Q: What does r2SCAN+rVV10 give for Si8BC8P (P3m1) (remark: or more)?
A: The maximum eigenvalue of the hole effective-mass tensor is 50 m0.